Simulation summary

At the r2SCAN+rVV10//rev-vdW-DF2 level, the reaction Ru(CH2CHCH2)2(cod)* + O* → Ru(CH2CHCH2)(CH2CHCH)(cod)* + OH* on Ru(0001) precovered with 7.5 O per nm² (1.59 nm² cell, cod: 1,5-cyclooctadiene) (remark: the same calculation in rev-vdW-DF2 missed its lab check on clean surfaces' barriers; the clean surface's cell may differ in width) shows a transition-state energy relative to that on the clean surface, both referenced to the gas phase of 1.04 eV.

According to optB88-vdW//rev-vdW-DF2, the reaction CoCp(CO)2* → Co(cyclo[CCHCHCHCH])(CO)2* + H* on Co/Si-terminated CoSi(100) precovered with 6.4 Cl per nm² (cell cross-section 1.56 nm^2) (remark: the same calculation in rev-vdW-DF2 missed its lab check on clean surfaces' barriers) has a transition-state energy relative to that on the clean surface, both referenced to the gas phase of 1.52 eV.

At the optB88-vdW//rev-vdW-DF2 level, the reaction CH3CH2I* → C2H5* + I* on Mo(110) precovered with 1.1 PhMe per nm² (1.75 nm² cell) (remark: the same calculation in rev-vdW-DF2 missed its lab check on clean surfaces' barriers; the clean surface's cell may differ in width; further bonds break past the saddle) shows a transition-state energy relative to that on the clean surface, both referenced to the gas phase of -0.06 eV.

According to r2SCAN+rVV10//rev-vdW-DF2, the elementary step AlH(CH3)2* → AlH(CH3)* + CH3* over the Al termination of Al3Ti(110) covered by an additional 17.1 Al atoms per nm² (cell cross-section 1.4 nm^2) (remark: the same calculation in rev-vdW-DF2 missed its lab check on clean surfaces' barriers; the barrier may be too high, as the path starts above the reactants' lowest state; the clean surface's value is doubtful) has a transition-state energy relative to that on the clean surface, both referenced to the gas phase of 0.72 eV.

According to RPBE//rev-vdW-DF2, SiCl4(ads) → SiCl3(ads) + Cl(ads) over Si-precovered (14.4 per nm²) Ru/Si-terminated RuSi(110) of the CsCl type (cell cross-section 0.97 nm^2) (remark: DFT didn't follow the whole path; the clean surface's value is doubtful; it binds differently on the clean surface) has a transition-state energy relative to that on the clean surface, both referenced to the gas phase of -0.15 eV.

At the rev-vdW-DF2 level, the elementary step SiH2Cl2* → SiHCl2* + H* on the F-precovered (5.1 per nm²) Si-terminated IrSi(011) surface, axes b < a < c (cell cross-section 1.57 nm^2) (remark: this method missed its lab check on clean surfaces' barriers; the clean surface's value is doubtful) shows a transition-state energy relative to that on the clean surface, both referenced to the gas phase of -0.10 eV.

At the r2SCAN+rVV10//rev-vdW-DF2 level, the reaction (CH3)2NNH2* → N(CH3)2* + NH2* on Rh(111) precovered with 1.9 (MeCp) per nm² (cell cross-section 1.57 nm^2) (remark: the same calculation in rev-vdW-DF2 missed its lab check on clean surfaces' barriers; the slab's lower magnetic state isn't used; the clean surface's cell may differ in width) shows a transition-state energy relative to that on the clean surface, both referenced to the gas phase of 0.44 eV.

At the optB88-vdW//rev-vdW-DF2 level, the OH* → H* + O* step on Si-terminated Mo3Si(110) carrying a preadsorbed oxygen density of 17.7 per nm² (cell cross-section 1.35 nm^2) (remark: the same calculation in rev-vdW-DF2 missed its lab check on clean surfaces' barriers; the layer has a lower arrangement that the search missed; the barrier may be too high, as the path starts above the reactants' lowest state; the surface itself rearranges; counts from the reactant's rearranged layer; the top may be too high, as its layer is in a higher form than the reactant's; may include a further rebuilding of the surface) shows a transition-state energy relative to that on the clean surface, both referenced to the gas phase of 0.00 eV.

At the RPBE//rev-vdW-DF2 level, the reaction Ti(N(CH3)2)2Cl2* → Ti(N(CH3)2)2Cl* + Cl* on Al-terminated γ-TiAl(110) precovered with 5.8 C2H5 per nm² (cell cross-section 1.37 nm^2) (remark: the barrier may be too high, as the path starts above the reactants' lowest state; the surface itself rearranges; may include the slab's own magnetism; the program warned about an electronic state; the layer rearranges into a higher form than its reference, and a lower one may exist; may include a further rebuilding of the surface; it binds differently on the clean surface) shows a transition-state energy relative to that on the clean surface, both referenced to the gas phase of 2.59 eV.

At the rev-vdW-DF2 level, the splitting of surface-bound WOF4 into adsorbed WOF3 and one fluorine adatom on the silicon-terminated (112) face of tetragonal WSi2 precovered with 12.1 oxygen atoms per square nanometer (cell cross-section 1.24 nm^2) (remark: this method missed its lab check on clean surfaces' barriers; the barrier may be too high, as the path starts above the reactants' lowest state; the surface itself rearranges; the layer rearranges into a higher form than its reference, and a lower one may exist; may include a further rebuilding of the surface; DFT didn't follow the whole path; an earlier saddle may be higher; the clean surface's value is doubtful) shows a transition-state energy relative to that on the clean surface, both referenced to the gas phase of 0.99 eV.

According to rev-vdW-DF2, the reaction CoCp(CO)2* → CoCp(CO)* + CO* on Si-terminated CoSi2(111) precovered with 3.4 (Cp) per nm² (cell cross-section 1.49 nm^2) (remark: this method missed its lab check on clean surfaces' barriers; the barrier may be far too high, as the path may not begin at the reactant's lowest pose; the layer rearranges into a higher form than its reference, and a lower one may exist; the search may have missed a lower arrangement of the layer; it binds differently on the clean surface) has a transition-state energy relative to that on the clean surface, both referenced to the gas phase of 1.16 eV.

According to optB88-vdW//rev-vdW-DF2, the reaction TaBr5* → TaBr4* + Br* on Al-terminated Al3Ta(110) precovered with 17.2 H per nm² (1.4 nm² cell) (remark: the same calculation in rev-vdW-DF2 missed its lab check on clean surfaces' barriers; the saddle has no imaginary mode on a rigid slab; the surface itself rearranges; the layer rearranges into a higher form than its reference, and a lower one may exist; the search may have missed a lower arrangement of the layer; may include a further rebuilding of the surface; the saddle is mainly another motion than the bond's breaking; it binds differently on the clean surface) has a transition-state energy relative to that on the clean surface, both referenced to the gas phase of 1.01 eV.

According to rev-vdW-DF2, the reaction Ir(hfac)(CO)2* → Ir(CO)2* + hfac* on Ir(111) precovered with 5.6 CO per nm² (1.61 nm² cell, hfac: hexafluoroacetylacetonate) (remark: this method missed its lab check on clean surfaces' barriers; DFT didn't follow the whole path; the clean surface's value is doubtful) has a transition-state energy relative to that on the clean surface, both referenced to the gas phase of 1.11 eV.

According to optB88-vdW//rev-vdW-DF2, the reaction SiH3CH3* → SiH2CH3* + H* on Si-terminated MnP-type RhSi(011) (axes b < a < c) precovered with 12.6 Si per nm² (1.58 nm² cell) (remark: the same calculation in rev-vdW-DF2 missed its lab check on clean surfaces' barriers; the search may have missed a lower arrangement of the layer; it binds differently on the clean surface) has a transition-state energy relative to that on the clean surface, both referenced to the gas phase of 0.68 eV.

At the optB88-vdW//rev-vdW-DF2 level, the reaction H2* → 2 H* on Al/Ir-terminated IrAl(110) precovered with 8.8 Cl per nm² (cell cross-section 1.02 nm^2) (remark: the same calculation in rev-vdW-DF2 missed its lab check on clean surfaces' barriers; the barrier may be too low, as DFT didn't follow the whole path; the clean surface's value is doubtful; it binds differently on the clean surface) shows a transition-state energy relative to that on the clean surface, both referenced to the gas phase of 1.63 eV.

At the optB88-vdW//rev-vdW-DF2 level, SiH2Cl2* → SiH2Cl* + Cl* on the Si-terminated TaSi2(10-12) surface with 7.9 CH3O/nm² preadsorbed (cell cross-section 1.53 nm^2) (remark: the same calculation in rev-vdW-DF2 missed its lab check on clean surfaces' barriers; the layer has a lower arrangement that the search missed; the saddle has no imaginary mode on a rigid slab; the surface itself rearranges; counts from the reactant's rearranged layer; the top may be too high, as its layer is in a higher form than the reactant's; the search may have missed a lower arrangement of the layer; may include a further rebuilding of the surface; a lower path, on which other bonds change too, may exist; the barrier may be too low, as DFT didn't follow the whole path; it binds differently on the clean surface) shows a transition-state energy relative to that on the clean surface, both referenced to the gas phase of 0.94 eV.

At the optB88-vdW//rev-vdW-DF2 level, the reaction Ti(CH3CH(CH3)O)4* → Ti(CH3CH(CH3)O)3* + CH3CH(CH3)O* on Si-terminated C54-TiSi2(111) precovered with 2.8 CH3CH(CH3)O per nm² (cell cross-section 1.82 nm^2) (remark: the same calculation in rev-vdW-DF2 missed its lab check on clean surfaces' barriers; the surface itself rearranges; the search may have missed a lower arrangement of the layer; it binds differently on the clean surface) shows a transition-state energy relative to that on the clean surface, both referenced to the gas phase of 0.68 eV.

At the rev-vdW-DF2 level, the reaction Si2H6* + Cl* → SiH3SiH2* + HCl* on Si-terminated PtSi(011) (axes b < a < c) precovered with 6.3 Cl per nm² (cell cross-section 1.58 nm^2) (remark: this method missed its lab check on clean surfaces' barriers; the barrier may be too high, as the path starts above the reactants' lowest state; the surface itself rearranges; the layer rearranges into a higher form than its reference, and a lower one may exist; the clean surface's value is doubtful) shows a transition-state energy relative to that on the clean surface, both referenced to the gas phase of 2.31 eV.

At the optB88-vdW//rev-vdW-DF2 level, the reaction Al(CH3)3* → Al(CH3)2* + CH3* on Al-terminated RuAl(100) precovered with 1.9 chd per nm² (1.61 nm² cell, chd: 1,3-cyclohexadiene) (remark: the same calculation in rev-vdW-DF2 missed its lab check on clean surfaces' barriers; the clean surface's cell may differ in width) shows a transition-state energy relative to that on the clean surface, both referenced to the gas phase of -0.17 eV.